Relaxed structures from a DFT study of a neutral Al atom on Si's site in clean Si(001)-2×1, strained by −3.0% in its plane

They can include metastable forms and reference structures, such as a clean host or a free molecule. Learned potentials proposed many of the starting structures, and made any amorphous part.

A slab (AlH32Si223, net moment 1 μB), relaxed in r2SCAN+rVV10 with the first 64 atoms held:
256
Lattice="14.9135 0 0 0 14.9135 0 0 0 32.5" pbc="T T F"
H 1.111 1.864 6
H 2.618 1.864 6
H 4.839 1.864 6
H 6.346 1.864 6
H 8.568 1.864 6
H 10.074 1.864 6
H 12.296 1.864 6
H 13.803 1.864 6
H 1.111 5.593 6
H 2.618 5.593 6
H 4.839 5.593 6
H 6.346 5.593 6
H 8.568 5.593 6
H 10.074 5.593 6
H 12.296 5.593 6
H 13.803 5.593 6
H 1.111 9.321 6
H 2.618 9.321 6
H 4.839 9.321 6
H 6.346 9.321 6
H 8.568 9.321 6
H 10.074 9.321 6
H 12.296 9.321 6
H 13.803 9.321 6
H 1.111 13.049 6
H 2.618 13.049 6
H 4.839 13.049 6
H 6.346 13.049 6
H 8.568 13.049 6
H 10.074 13.049 6
H 12.296 13.049 6
H 13.803 13.049 6
Si 0 1.864 6.993
Si 3.728 1.864 6.993
Si 7.457 1.864 6.993
Si 11.185 1.864 6.993
Si 0 5.593 6.993
Si 3.728 5.593 6.993
Si 7.457 5.593 6.993
Si 11.185 5.593 6.993
Si 0 9.321 6.993
Si 3.728 9.321 6.993
Si 7.457 9.321 6.993
Si 11.185 9.321 6.993
Si 0 13.049 6.993
Si 3.728 13.049 6.993
Si 7.457 13.049 6.993
Si 11.185 13.049 6.993
Si 0 0 8.38
Si 3.728 0 8.38
Si 7.457 0 8.38
Si 11.185 0 8.38
Si 0 3.728 8.38
Si 3.728 3.728 8.38
Si 7.457 3.728 8.38
Si 11.185 3.728 8.38
Si 0 7.457 8.38
Si 3.728 7.457 8.38
Si 7.457 7.457 8.38
Si 11.185 7.457 8.38
Si 0 11.185 8.38
Si 3.728 11.185 8.38
Si 7.457 11.185 8.38
Si 11.185 11.185 8.38
Si 1.864 0 9.764
Si 5.593 -0.001 9.772
Si 9.321 0 9.764
Si 13.049 0 9.772
Si 1.864 3.73 9.764
Si 5.593 3.729 9.771
Si 9.321 3.729 9.764
Si 13.049 3.729 9.771
Si 1.864 7.456 9.764
Si 5.592 7.456 9.771
Si 9.321 7.456 9.764
Si 13.049 7.456 9.772
Si 1.865 11.187 9.766
Si 5.593 11.185 9.772
Si 9.321 11.185 9.764
Si 13.049 11.185 9.772
Si 1.864 1.865 11.147
Si 9.321 1.865 11.148
Si 9.321 5.592 11.15
Si 1.865 9.32 11.147
Si 9.321 9.32 11.149
Si 9.32 13.05 11.149
Si 5.594 1.865 11.162
Si 13.048 1.865 11.162
Si 1.864 5.592 11.152
Si 5.593 5.592 11.164
Si 13.049 5.592 11.164
Si 5.593 9.32 11.162
Si 13.049 9.32 11.163
Si 5.593 13.049 11.164
Si 13.049 13.049 11.164
Si 1.864 13.052 11.153
Si 0.008 1.865 12.542
Si 3.72 1.867 12.541
Si 7.466 1.866 12.545
Si 11.176 1.866 12.544
Si 0.007 5.591 12.547
Si 3.722 5.592 12.547
Si 7.465 5.592 12.546
Si 11.177 5.592 12.546
Si 0.009 9.317 12.542
Si 3.721 9.32 12.543
Si 7.465 9.319 12.545
Si 11.176 9.319 12.546
Si 0.006 13.048 12.549
Si 11.176 13.05 12.545
Si 3.722 13.053 12.548
Si 7.465 13.05 12.546
Si 0.016 0.004 13.933
Si 3.725 0.008 13.934
Si 7.476 0.003 13.935
Si 11.175 0.002 13.933
Si 0.008 3.725 13.935
Si 3.713 3.726 13.936
Si 7.468 3.729 13.937
Si 11.166 3.728 13.937
Si 0.015 7.456 13.936
Si 3.721 7.457 13.935
Si 7.475 7.456 13.936
Si 11.174 7.456 13.936
Si 0.009 11.178 13.933
Si 3.708 11.184 13.932
Si 7.466 11.184 13.933
Si 11.166 11.185 13.933
Si 1.872 -0.001 15.343
Si 5.603 0.018 15.302
Si 13.052 0.006 15.296
Si 1.86 3.722 15.349
Si 5.59 3.73 15.3
Si 13.043 3.725 15.299
Si 1.869 7.453 15.348
Si 5.598 7.46 15.299
Si 13.051 7.454 15.3
Si 5.585 11.191 15.292
Si 13.044 11.175 15.294
Si 9.327 0.005 15.352
Si 9.316 3.73 15.355
Si 9.325 7.454 15.354
Si 1.858 11.176 15.35
Si 9.315 11.183 15.35
Si 1.869 1.857 16.749
Si 5.614 1.878 16.697
Si 13.038 1.866 16.685
Si 1.863 5.587 16.745
Si 5.592 5.594 16.678
Si 13.046 5.589 16.679
Si 5.591 9.33 16.672
Si 13.033 9.315 16.683
Si 1.868 13.047 16.738
Si 13.061 13.046 16.66
Si 5.588 13.06 16.665
Si 9.323 13.051 16.743
Si 9.322 1.868 16.759
Si 9.32 5.592 16.758
Si 1.859 9.311 16.754
Si 9.318 9.319 16.753
Si 14.876 1.842 18.095
Si 3.773 1.866 18.101
Si 7.442 1.895 18.14
Si 11.213 1.875 18.123
Si 3.762 5.591 18.099
Si 7.414 5.6 18.108
Si 11.223 5.585 18.11
Si 14.878 5.577 18.098
Si 3.767 9.321 18.101
Si 7.414 9.335 18.1
Si 11.209 9.302 18.12
Si 14.864 9.298 18.101
Si 11.237 13.039 18.078
Si 14.885 13.04 18.091
Si 3.763 13.053 18.094
Si 7.414 13.074 18.086
Si 3.774 0.001 19.487
Si 7.393 0.008 19.501
Si 3.814 3.73 19.491
Si 11.242 3.741 19.528
Si 14.882 3.704 19.476
Si 7.47 3.77 19.541
Si 11.177 7.435 19.516
Si 14.809 7.432 19.495
Si 3.755 7.454 19.49
Si 7.368 7.47 19.486
Si 3.804 11.191 19.484
Si 7.417 11.216 19.471
Si 11.267 11.188 19.481
Si 14.884 11.172 19.473
Si 11.239 14.893 19.472
Si 14.843 14.894 19.493
Si 9.339 11.259 20.743
Si 1.852 0 20.767
Si 1.887 3.708 20.758
Si 9.249 7.433 20.797
Si 1.825 7.463 20.757
Si 1.885 11.175 20.763
Si 9.331 14.907 20.758
Si 9.368 3.838 20.878
Si 5.572 0.003 20.988
Si 5.629 3.725 20.983
Si 13.088 3.688 20.976
Si 12.993 7.413 20.994
Si 5.56 7.455 20.985
Si 5.62 11.206 20.97
Si 13.088 11.168 20.965
Si 13.026 14.878 20.982
Si 9.327 9.369 22.025
Si 9.343 1.873 22.066
Si 1.836 5.586 22.093
Si 1.856 9.316 22.148
Si 1.871 13.043 22.12
Si 1.874 1.858 22.152
Si 9.338 13.076 22.178
Si 13.061 1.824 22.405
Si 5.601 1.869 22.41
Si 13.061 5.53 22.419
Si 5.536 5.585 22.411
Si 5.553 9.336 22.38
Si 13.065 9.298 22.377
Si 13.052 13.013 22.411
Si 5.603 13.055 22.417
Al 9.234 5.725 22.516
Si 7.603 1.779 23.615
Si 11.076 1.857 23.645
Si 7.553 9.325 23.575
Si 11.066 9.351 23.569
Si 0.093 1.709 23.713
Si 3.653 1.999 23.715
Si 3.572 5.482 23.659
Si 0.107 5.673 23.674
Si 0.077 9.172 23.71
Si 3.629 9.458 23.716
Si 11.124 12.82 23.746
Si 3.633 12.946 23.685
Si 0.106 13.134 23.68
Si 7.547 13.214 23.735
Si 11.307 5.269 23.952
Si 7.2 5.574 24.061
Si 2.74 0.016 24.444
Si 1.001 3.692 24.442
Si 10.467 7.284 24.436
Si 2.712 7.473 24.433
Si 0.994 11.151 24.443
Si 8.496 11.239 24.446
Si 10.182 14.796 24.429
Si 8.445 3.756 24.464
Si 8.194 7.475 24.832
Si 7.991 0.07 25.233
Si 3.198 3.753 25.234
Si 0.517 7.417 25.228
Si 10.688 11.028 25.223
Si 3.193 11.208 25.239
Si 0.542 14.872 25.234
Si 10.639 3.504 25.317

A slab (AlH32Si223, net moment 1 μB), relaxed in r2SCAN+rVV10 with the first 64 atoms held:
256
Lattice="14.9135 0 0 0 14.9135 0 0 0 32.5" pbc="T T F"
H 1.111 1.864 6
H 2.618 1.864 6
H 4.839 1.864 6
H 6.346 1.864 6
H 8.568 1.864 6
H 10.074 1.864 6
H 12.296 1.864 6
H 13.803 1.864 6
H 1.111 5.593 6
H 2.618 5.593 6
H 4.839 5.593 6
H 6.346 5.593 6
H 8.568 5.593 6
H 10.074 5.593 6
H 12.296 5.593 6
H 13.803 5.593 6
H 1.111 9.321 6
H 2.618 9.321 6
H 4.839 9.321 6
H 6.346 9.321 6
H 8.568 9.321 6
H 10.074 9.321 6
H 12.296 9.321 6
H 13.803 9.321 6
H 1.111 13.049 6
H 2.618 13.049 6
H 4.839 13.049 6
H 6.346 13.049 6
H 8.568 13.049 6
H 10.074 13.049 6
H 12.296 13.049 6
H 13.803 13.049 6
Si 0 1.864 6.993
Si 3.728 1.864 6.993
Si 7.457 1.864 6.993
Si 11.185 1.864 6.993
Si 0 5.593 6.993
Si 3.728 5.593 6.993
Si 7.457 5.593 6.993
Si 11.185 5.593 6.993
Si 0 9.321 6.993
Si 3.728 9.321 6.993
Si 7.457 9.321 6.993
Si 11.185 9.321 6.993
Si 0 13.049 6.993
Si 3.728 13.049 6.993
Si 7.457 13.049 6.993
Si 11.185 13.049 6.993
Si 0 0 8.38
Si 3.728 0 8.38
Si 7.457 0 8.38
Si 11.185 0 8.38
Si 0 3.728 8.38
Si 3.728 3.728 8.38
Si 7.457 3.728 8.38
Si 11.185 3.728 8.38
Si 0 7.457 8.38
Si 3.728 7.457 8.38
Si 7.457 7.457 8.38
Si 11.185 7.457 8.38
Si 0 11.185 8.38
Si 3.728 11.185 8.38
Si 7.457 11.185 8.38
Si 11.185 11.185 8.38
Si 1.864 0.001 9.765
Si 5.592 0 9.771
Si 9.321 0 9.765
Si 13.049 0 9.767
Si 1.864 3.728 9.765
Si 5.593 3.728 9.772
Si 9.321 3.727 9.765
Si 13.05 3.727 9.772
Si 1.864 7.457 9.764
Si 5.592 7.457 9.771
Si 9.321 7.456 9.765
Si 13.049 7.457 9.771
Si 1.864 11.186 9.765
Si 5.593 11.185 9.772
Si 9.321 11.185 9.765
Si 13.049 11.186 9.772
Si 1.864 5.593 11.15
Si 9.322 5.592 11.15
Si 1.864 9.322 11.15
Si 1.865 1.864 11.151
Si 5.593 1.863 11.164
Si 9.321 1.862 11.151
Si 13.05 1.86 11.16
Si 5.593 5.593 11.163
Si 13.05 5.592 11.161
Si 5.592 9.321 11.164
Si 9.321 9.321 11.15
Si 13.049 9.321 11.162
Si 9.321 13.049 11.151
Si 1.864 13.051 11.151
Si 5.592 13.05 11.164
Si 13.048 13.053 11.16
Si 0.006 1.86 12.544
Si 3.722 1.865 12.547
Si 7.464 1.861 12.547
Si 11.181 1.859 12.544
Si 0.007 5.593 12.545
Si 3.721 5.594 12.545
Si 7.465 5.592 12.545
Si 11.179 5.591 12.545
Si 0.007 9.322 12.544
Si 3.72 9.323 12.545
Si 7.464 9.319 12.546
Si 11.178 9.321 12.545
Si 7.463 13.049 12.547
Si 0.005 13.055 12.543
Si 3.721 13.051 12.547
Si 11.179 13.053 12.544
Si 0.02 0.001 13.941
Si 3.72 0.001 13.941
Si 11.175 -0.001 13.94
Si 0.006 3.725 13.929
Si 3.713 3.73 13.937
Si 7.467 3.727 13.935
Si 11.175 3.723 13.929
Si 0.016 7.458 13.934
Si 3.718 7.458 13.935
Si 7.474 7.455 13.937
Si 11.177 7.456 13.934
Si 0.002 11.191 13.927
Si 3.711 11.187 13.937
Si 7.464 11.184 13.936
Si 11.171 11.189 13.931
Si 7.473 14.912 13.942
Si 5.597 -0.001 15.308
Si 13.054 0 15.304
Si 1.854 3.726 15.342
Si 5.591 3.733 15.301
Si 9.324 3.718 15.339
Si 13.047 3.731 15.301
Si 1.866 7.46 15.348
Si 5.596 7.456 15.299
Si 9.328 7.454 15.349
Si 13.053 7.457 15.3
Si 1.85 11.197 15.339
Si 5.588 11.182 15.302
Si 9.32 11.188 15.342
Si 13.044 11.184 15.301
Si 1.873 0.003 15.359
Si 9.324 14.91 15.359
Si 5.595 1.869 16.687
Si 13.052 1.867 16.68
Si 1.859 5.587 16.738
Si 5.594 5.595 16.689
Si 9.332 5.578 16.735
Si 13.052 5.595 16.684
Si 1.851 9.337 16.734
Si 5.59 9.318 16.687
Si 9.324 9.327 16.739
Si 13.046 9.319 16.683
Si 5.592 13.044 16.69
Si 13.051 13.047 16.682
Si 1.871 1.871 16.757
Si 9.319 1.865 16.756
Si 1.869 13.049 16.757
Si 9.317 13.042 16.757
Si 3.771 1.88 18.117
Si 7.419 1.867 18.116
Si 11.222 1.868 18.104
Si 14.881 1.87 18.106
Si 3.748 5.6 18.093
Si 7.443 5.594 18.089
Si 11.221 5.59 18.107
Si 14.881 5.604 18.109
Si 3.74 9.326 18.085
Si 7.433 9.31 18.093
Si 11.216 9.315 18.107
Si 14.875 9.318 18.106
Si 3.767 13.042 18.119
Si 7.418 13.04 18.119
Si 11.22 13.037 18.105
Si 14.88 13.051 18.108
Si 3.772 0.005 19.498
Si 14.842 0.005 19.495
Si 7.421 3.742 19.502
Si 11.265 3.729 19.501
Si 14.885 3.736 19.492
Si 3.814 3.751 19.512
Si 7.399 7.448 19.475
Si 3.727 7.468 19.462
Si 11.218 7.452 19.502
Si 14.826 7.463 19.512
Si 3.809 11.17 19.513
Si 7.415 11.163 19.504
Si 11.261 11.176 19.501
Si 14.881 11.183 19.492
Si 7.379 14.911 19.51
Si 11.22 14.91 19.48
Si 1.849 0.008 20.775
Si 1.889 3.744 20.782
Si 9.345 3.73 20.78
Si 9.296 7.449 20.773
Si 1.837 7.469 20.773
Si 1.885 11.179 20.783
Si 9.339 11.17 20.78
Si 9.307 14.908 20.773
Si 5.565 0.002 21.004
Si 13.019 -0.001 20.973
Si 13.085 3.731 20.987
Si 5.628 3.758 21.012
Al 5.549 7.461 21.022
Si 13.011 7.457 20.99
Si 5.622 11.158 21.014
Si 13.081 11.182 20.987
Si 1.869 1.874 22.144
Si 9.327 1.86 22.14
Si 9.325 13.041 22.138
Si 1.865 13.053 22.136
Si 1.874 5.607 22.154
Si 9.312 5.59 22.159
Si 1.871 9.322 22.169
Si 9.303 9.309 22.157
Si 5.598 1.876 22.436
Si 13.052 1.858 22.4
Si 13.048 5.594 22.414
Si 13.045 9.32 22.416
Si 5.593 13.041 22.436
Si 13.049 13.054 22.399
Si 5.597 5.55 22.554
Si 5.577 9.365 22.556
Si 0.089 1.739 23.692
Si 7.567 1.752 23.71
Si 3.632 2.01 23.718
Si 11.104 1.977 23.697
Si 11.097 5.47 23.708
Si 0.089 5.711 23.704
Si 0.08 9.197 23.715
Si 11.09 9.44 23.705
Si 3.622 12.937 23.711
Si 11.1 12.933 23.694
Si 7.565 13.15 23.708
Si 0.088 13.17 23.684
Si 3.611 5.478 23.762
Si 7.571 5.68 23.771
Si 7.56 9.215 23.766
Si 3.607 9.483 23.784
Si 2.717 0.018 24.434
Si 10.193 14.912 24.448
Si 0.964 3.722 24.466
Si 8.518 3.709 24.495
Si 2.705 7.476 24.493
Si 10.209 7.455 24.475
Si 0.96 11.189 24.468
Si 8.508 11.188 24.491
Si 0.524 14.91 25.233
Si 7.996 14.907 25.243
Si 3.146 3.723 25.287
Si 10.721 3.713 25.254
Si 0.5 7.452 25.255
Si 8.022 7.451 25.283
Si 3.136 11.235 25.3
Si 10.71 11.195 25.251

A slab (AlH32Si223, net moment 1 μB), relaxed in r2SCAN+rVV10 with the first 64 atoms held:
256
Lattice="14.9135 0 0 0 14.9135 0 0 0 32.5" pbc="T T F"
H 1.111 1.864 6
H 2.618 1.864 6
H 4.839 1.864 6
H 6.346 1.864 6
H 8.568 1.864 6
H 10.074 1.864 6
H 12.296 1.864 6
H 13.803 1.864 6
H 1.111 5.593 6
H 2.618 5.593 6
H 4.839 5.593 6
H 6.346 5.593 6
H 8.568 5.593 6
H 10.074 5.593 6
H 12.296 5.593 6
H 13.803 5.593 6
H 1.111 9.321 6
H 2.618 9.321 6
H 4.839 9.321 6
H 6.346 9.321 6
H 8.568 9.321 6
H 10.074 9.321 6
H 12.296 9.321 6
H 13.803 9.321 6
H 1.111 13.049 6
H 2.618 13.049 6
H 4.839 13.049 6
H 6.346 13.049 6
H 8.568 13.049 6
H 10.074 13.049 6
H 12.296 13.049 6
H 13.803 13.049 6
Si 0 1.864 6.993
Si 3.728 1.864 6.993
Si 7.457 1.864 6.993
Si 11.185 1.864 6.993
Si 0 5.593 6.993
Si 3.728 5.593 6.993
Si 7.457 5.593 6.993
Si 11.185 5.593 6.993
Si 0 9.321 6.993
Si 3.728 9.321 6.993
Si 7.457 9.321 6.993
Si 11.185 9.321 6.993
Si 0 13.049 6.993
Si 3.728 13.049 6.993
Si 7.457 13.049 6.993
Si 11.185 13.049 6.993
Si 0 0 8.38
Si 3.728 0 8.38
Si 7.457 0 8.38
Si 11.185 0 8.38
Si 0 3.728 8.38
Si 3.728 3.728 8.38
Si 7.457 3.728 8.38
Si 11.185 3.728 8.38
Si 0 7.457 8.38
Si 3.728 7.457 8.38
Si 7.457 7.457 8.38
Si 11.185 7.457 8.38
Si 0 11.185 8.38
Si 3.728 11.185 8.38
Si 7.457 11.185 8.38
Si 11.185 11.185 8.38
Si 1.865 0.003 9.764
Si 5.594 -0.001 9.772
Si 9.321 0.001 9.765
Si 13.049 -0.001 9.772
Si 1.864 3.728 9.764
Si 5.593 3.727 9.771
Si 9.321 3.729 9.764
Si 13.049 3.727 9.771
Si 1.864 7.458 9.763
Si 5.593 7.456 9.771
Si 9.321 7.457 9.764
Si 13.049 7.456 9.771
Si 1.864 11.187 9.765
Si 5.593 11.184 9.772
Si 9.321 11.185 9.765
Si 13.049 11.185 9.772
Si 1.863 5.593 11.146
Si 9.321 5.593 11.148
Si 1.865 9.321 11.149
Si 1.864 13.054 11.149
Si 9.321 13.05 11.15
Si 1.866 1.866 11.152
Si 5.595 1.863 11.163
Si 9.321 1.865 11.15
Si 13.046 1.863 11.163
Si 5.595 5.592 11.162
Si 13.047 5.592 11.162
Si 5.594 9.32 11.163
Si 9.321 9.321 11.15
Si 13.048 9.32 11.163
Si 5.594 13.048 11.164
Si 13.048 13.048 11.165
Si 0.006 1.862 12.542
Si 3.725 1.865 12.547
Si 7.466 1.866 12.547
Si 11.176 1.867 12.549
Si 0.007 5.592 12.541
Si 3.72 5.593 12.539
Si 7.466 5.593 12.546
Si 11.176 5.594 12.544
Si 0.007 9.318 12.543
Si 3.722 9.318 12.545
Si 7.465 9.319 12.546
Si 11.177 9.32 12.547
Si 7.466 13.048 12.548
Si 11.175 13.05 12.548
Si 0.008 13.052 12.545
Si 3.72 13.051 12.544
Si 0.003 0.002 13.937
Si 3.711 0 13.937
Si 7.466 0.001 13.936
Si 11.165 0.002 13.937
Si 0.014 3.726 13.928
Si 3.727 3.733 13.932
Si 7.478 3.731 13.938
Si 11.172 3.733 13.937
Si 0.007 7.453 13.932
Si 3.713 7.452 13.933
Si 7.468 7.455 13.938
Si 11.166 7.455 13.937
Si 0.021 11.185 13.928
Si 3.719 11.185 13.929
Si 7.478 11.182 13.937
Si 11.174 11.184 13.936
Si 5.589 0.008 15.302
Si 13.038 0.012 15.306
Si 1.87 3.715 15.334
Si 5.602 3.747 15.302
Si 13.053 3.738 15.295
Si 1.859 7.442 15.344
Si 5.589 7.453 15.299
Si 13.045 7.458 15.298
Si 1.871 11.169 15.346
Si 5.596 11.187 15.292
Si 13.059 11.193 15.289
Si 1.856 14.903 15.348
Si 9.314 0.003 15.355
Si 9.326 3.74 15.359
Si 9.317 7.455 15.357
Si 9.327 11.176 15.357
Si 1.86 1.857 16.74
Si 5.588 1.881 16.674
Si 13.034 1.883 16.683
Si 1.866 5.57 16.735
Si 5.617 5.603 16.699
Si 13.045 5.597 16.683
Si 1.868 9.301 16.745
Si 5.593 9.323 16.668
Si 13.054 9.331 16.666
Si 1.859 13.033 16.742
Si 9.32 13.047 16.748
Si 5.593 13.05 16.672
Si 13.047 13.054 16.675
Si 9.317 1.872 16.752
Si 9.322 5.6 16.771
Si 9.325 9.313 16.764
Si 3.758 1.851 18.096
Si 7.413 1.9 18.099
Si 11.207 1.897 18.119
Si 14.873 1.86 18.091
Si 3.763 5.564 18.089
Si 11.225 5.624 18.121
Si 14.885 5.567 18.093
Si 3.769 9.286 18.098
Si 7.41 9.302 18.101
Si 11.24 9.315 18.102
Si 14.88 9.297 18.094
Si 3.761 13.032 18.09
Si 14.874 13.027 18.1
Si 7.42 13.051 18.101
Si 11.219 13.061 18.102
Si 7.437 5.636 18.151
Si 7.4 0.024 19.461
Si 11.257 0.018 19.487
Si 3.758 3.708 19.492
Si 14.826 3.711 19.497
Si 7.379 3.753 19.519
Si 11.194 3.77 19.52
Si 0.001 7.425 19.478
Si 3.808 7.412 19.486
Si 11.304 7.481 19.519
Si 3.752 11.159 19.468
Si 7.363 11.171 19.478
Si 11.226 11.187 19.481
Si 14.83 11.154 19.487
Si 3.793 14.895 19.479
Si 14.877 14.904 19.467
Si 7.459 7.499 19.562
Si 9.317 0.122 20.731
Si 9.288 11.287 20.738
Si 1.835 3.716 20.771
Si 9.28 3.857 20.829
Si 1.904 7.439 20.766
Si 1.839 11.171 20.76
Si 1.876 14.906 20.76
Si 5.554 3.694 20.996
Si 13.01 3.703 20.993
Si 5.611 7.384 20.969
Si 13.131 7.401 20.965
Al 9.417 7.646 20.97
Si 5.548 11.149 20.964
Si 13.017 11.148 20.983
Si 5.608 14.894 20.963
Si 13.084 14.903 20.963
Si 1.86 1.85 22.138
Si 9.32 1.95 22.141
Si 1.868 5.58 22.141
Si 1.872 9.307 22.128
Si 1.85 13.038 22.123
Si 9.303 13.179 22.074
Si 9.297 5.657 22.343
Si 5.588 1.82 22.412
Si 13.042 1.832 22.412
Si 5.613 5.536 22.444
Si 13.057 5.553 22.428
Si 5.526 9.256 22.351
Si 13.093 9.253 22.382
Si 9.382 9.719 22.429
Si 5.55 13.017 22.369
Si 13.069 13.031 22.368
Si 7.456 9.152 23.64
Si 7.512 12.881 23.618
Si 11.076 13.102 23.569
Si 3.631 1.709 23.702
Si 11.086 1.661 23.696
Si 7.556 1.876 23.689
Si 0.087 1.953 23.699
Si 0.101 5.439 23.711
Si 3.638 5.672 23.702
Si 3.627 9.162 23.711
Si 0.113 9.405 23.693
Si 0.085 12.904 23.691
Si 3.616 13.141 23.683
Si 11.143 5.571 23.803
Si 11.237 8.976 23.784
Si 7.484 5.246 23.865
Si 8.462 7.221 24.404
Si 10.434 11.016 24.351
Si 2.731 11.152 24.434
Si 8.475 14.801 24.406
Si 0.989 14.883 24.44
Si 10.193 3.612 24.516
Si 2.732 3.691 24.451
Si 1.005 7.419 24.451
Si 8.147 11.006 24.863
Si 0.535 3.691 25.243
Si 3.203 7.414 25.245
Si 0.532 11.157 25.227
Si 10.669 14.782 25.204
Si 3.188 14.876 25.236
Si 10.633 7.313 25.315
Si 7.979 3.503 25.37
